* Ru(0001)-(2×2) with 0.25 ML of O in hcp sites, surface Ru atom (bonded to 9 Ru, and to N of the adsorbate; 1.2 Å below the adsorbate-free surface's top heavy atom) beside intact adsorbed MeNH2, surface concentration Γ = 0.99 nm⁻²: r²SCAN ΔSCF on r²SCAN+rVV10 geometries (remark: its lab check passed, but had no case like this) Ru 3d5/2 BE (vs. E_F, one-point calibration to experiment) 279.72 eV, Ru 3d5/2 binding energy shift relative to the substrate peak -0.28 eV, Ru 3d5/2 XPS shift due to initial-state effects, measured from the substrate's own peak -0.26 eV, relaxation contribution to the Ru 3d5/2 chemical shift with respect to the substrate peak -0.02 eV